First-principles data

Crystal & Symmetry & Case & Functional & Formation energy [eV] \\
\hline
Si4Sn3Ge & P-43m & neutral H interstitial, 32-atom cell, from the pure elements & DFT-PBEsol & 1.22 \\